Simulation summary

RPBE//rev-vdW-DF2 run on reaction Rh(EtCp)(cod)* → Rh(EtCp)* + cod* on Rh(111) precovered with 5.7 CO per nm², 1.57 nm² cell, cod: 1,5-cyclooctadiene (remark: the barrier may be too high, as the path starts above the reactants' lowest state; DFT didn't follow the whole path; the clean surface's value is doubtful) finished: energy of the transition state less that on the clean surface, both relative to the gas = 0.24 eV
r²SCAN+rVV10//rev-vdW-DF2 run on reaction Mo((CH3)3CN)2Cl2* → Mo((CH3)3CN)2Cl* + Cl* on Mo(110) precovered with 6.8 Cl per nm², 1.75 nm² surface supercell (remark: the same calculation in rev-vdW-DF2 missed its lab check on clean surfaces' barriers; an earlier saddle may be higher; the clean surface's value is doubtful) finished: energy of the transition state less that on the clean surface, both relative to the gas = 4.06 eV
RPBE//rev-vdW-DF2 run on reaction chd* → cyclo[CH2CHCHCHCHCH]* + H* on Ir(111) precovered with 1.9 (Cp) per nm², 1.61 nm² cell, chd: 1,3-cyclohexadiene (remark: the layer has a lower arrangement that the search missed; the clean surface's cell may differ in width) finished: energy of the transition state less that on the clean surface, both relative to the gas = 0.82 eV
r²SCAN+rVV10//rev-vdW-DF2 run on reaction Ru(C2H5)Cp(CO)2* + H* → RuCp(CO)2* + C2H6* on Ru(10-15) precovered with 11.8 H per nm², 1.69 nm² surface supercell (remark: the same calculation in rev-vdW-DF2 missed its lab check on clean surfaces' barriers; it binds differently on the clean surface; the clean surface's cell may differ in width) finished: energy of the transition state less that on the clean surface, both relative to the gas = 0.81 eV
r²SCAN+rVV10//rev-vdW-DF2 run on SiH₃N(CH₃)₂* splitting into N(CH₃)₂* and SiH₃* on the (112) facet of tetragonal MoSi₂, Si-terminated, with 1.8 C₆H₆ per nm² preadsorbed, 1.65 nm² surface supercell (remark: the same calculation in rev-vdW-DF2 missed its lab check on clean surfaces' barriers; the barrier may be too high, as the path starts above the reactants' lowest state; the surface itself rearranges; the clean surface's cell may differ in width) finished: energy of the transition state less that on the clean surface, both relative to the gas = 1.15 eV
optB88-vdW//rev-vdW-DF2 run on reaction IrCl(CO)3* → Ir(CO)3* + Cl* on Si-terminated IrSi(011) (axes b < a < c) precovered with 3.8 N(CH3)2 per nm², 1.57 nm² surface supercell (remark: the same calculation in rev-vdW-DF2 missed its lab check on clean surfaces' barriers; it binds differently on the clean surface) finished: energy of the transition state less that on the clean surface, both relative to the gas = 0.26 eV
RPBE//rev-vdW-DF2 run on reaction Ni(CH2CHCH2)(Cp)* → Ni(Cp)* + CH2CHCH2* on Al/Ni-terminated NiAl(110) precovered with 5.3 CH3 per nm², 0.94 nm² surface supercell (remark: DFT didn't follow the whole path; the clean surface's value is doubtful; it binds differently on the clean surface) finished: energy of the transition state less that on the clean surface, both relative to the gas = 0.06 eV
RPBE//rev-vdW-DF2 run on reaction Cu(dmap)2* → Cu(dmap)* + dmap* on Al-terminated θ-CuAl2(001) precovered with 10.9 O per nm², 1.83 nm² cell, dmap: 1-dimethylamino-2-propoxide (remark: the layer has a lower arrangement that the search missed; the surface itself rearranges; the layer rearranges into a higher form than its reference, and a lower one may exist; the clean surface was searched harder than the layer; it binds differently on the clean surface; the clean surface's cell may differ in width; the clean surface's value is doubtful) finished: energy of the transition state less that on the clean surface, both relative to the gas = 1.64 eV
RPBE//rev-vdW-DF2 run on reaction Co(tmeda)Cl2* → Co(CH3N(CH2)CH2CH2N(CH3)CH3)Cl2* + H* on Co/Si-terminated CoSi(100) precovered with 14.1 Si per nm², 1.56 nm² cell, tmeda: tetramethylethylenediamine (remark: the surface itself rearranges; the clean surface was searched harder than the layer; it binds differently on the clean surface) finished: energy of the transition state less that on the clean surface, both relative to the gas = 1.29 eV
optB88-vdW//rev-vdW-DF2 run on Si₂Cl₆* dissociation into SiCl₂SiCl₃* and Cl* on Si-terminated NbSi₂(101̄2) with 13.7 preadsorbed F atoms per nm², 1.53 nm² surface supercell (remark: the same calculation in rev-vdW-DF2 missed its lab check on clean surfaces' barriers; the surface itself rearranges; may include a further rebuilding of the surface; it binds differently on the clean surface) finished: energy of the transition state less that on the clean surface, both relative to the gas = 1.59 eV
r²SCAN+rVV10//rev-vdW-DF2 run on SiH₂I₂* → SiHI₂* + H* on the Si-terminated tetragonal WSi₂(112) surface with 9.6 CO/nm² preadsorbed, 1.24 nm² surface supercell (remark: the same calculation in rev-vdW-DF2 missed its lab check on clean surfaces' barriers; the layer has a lower arrangement that the search missed; the surface itself rearranges; counts from the reactant's rearranged layer; the search may have missed a lower arrangement of the layer; may include a further rebuilding of the surface; the layer is metastable; only an estimate, as no saddle converged; it binds differently on the clean surface; the top lies below the separated reactants or products) finished: energy of the transition state less that on the clean surface, both relative to the gas = 1.24 eV
rev-vdW-DF2 run on TaI₅* dissociation into TaI₄* and I* on Si-terminated TaSi₂(101̄2) with 7.9 preadsorbed Cl atoms per nm², 1.53 nm² surface supercell (remark: this method missed its lab check on clean surfaces' barriers; the surface itself rearranges; counts from the reactant's rearranged layer; the top may be too high, as its layer is in a higher form than the reactant's; may include a further rebuilding of the surface; the clean surface was searched harder than the layer; only an estimate, as no saddle converged; it binds differently on the clean surface; the clean surface's value is doubtful) finished: energy of the transition state less that on the clean surface, both relative to the gas = 2.94 eV
r²SCAN+rVV10//rev-vdW-DF2 run on reaction Ni(tmeda)Cl2* + Si* → Ni(tmeda)Cl* + SiCl* on Ni/Si-terminated NiSi(111) precovered with 2.6 Si per nm², 1.54 nm² cell, tmeda: tetramethylethylenediamine (remark: the same calculation in rev-vdW-DF2 missed its lab check on clean surfaces' barriers; the clean surface's cell may differ in width; the clean surface's value is doubtful; further bonds break past the saddle; it binds differently on the clean surface) finished: energy of the transition state less that on the clean surface, both relative to the gas = 0.77 eV
optB88-vdW//rev-vdW-DF2 run on Al(CH₃)₂Cl* → Al(CH₃)Cl* + CH₃* on Br-precovered (7.7 nm⁻²) Al/Sc-terminated Al₃Sc(111), 1.16 nm² surface supercell (remark: the same calculation in rev-vdW-DF2 missed its lab check on clean surfaces' barriers; it binds differently on the clean surface) finished: energy of the transition state less that on the clean surface, both relative to the gas = 2.31 eV
optB88-vdW//rev-vdW-DF2 run on reaction Ru(EtCp)2* → Ru(cyclo[C(CHCH3)CHCHCHCH])(EtCp)* + H* on Al-terminated RuAl(100) precovered with 6.2 CH3 per nm², 1.61 nm² surface supercell (remark: the same calculation in rev-vdW-DF2 missed its lab check on clean surfaces' barriers; it binds differently on the clean surface) finished: energy of the transition state less that on the clean surface, both relative to the gas = 0.26 eV
r²SCAN+rVV10//rev-vdW-DF2 run on RhF₆* → RhF₅* + F* step on RhSi(011) with Si termination, MnP prototype, axes b < a < c, and 12.6 H per nm² preadsorbed, 1.58 nm² surface supercell (remark: the same calculation in rev-vdW-DF2 missed its lab check on clean surfaces' barriers) finished: energy of the transition state less that on the clean surface, both relative to the gas = 1.07 eV